Calculated properties

- N_O-H complex near the amorphous Al$_2$O$_3$/bixbyite In$_2$O$_3$(001) interface, 2.5 Å from interface 1, on the bixbyite In$_2$O$_3$ side: HSE06 hybrid DFT (remark: one site in one model; shallow levels aren't counted; the passivant doesn't stay bonded at the defect; includes a wider rearrangement of the stack; a more oxidized form may be more stable; its depth differs with its charge) stable charge state with the Fermi level at the valence band maximum of bixbyite In$_2$O$_3$ 6 e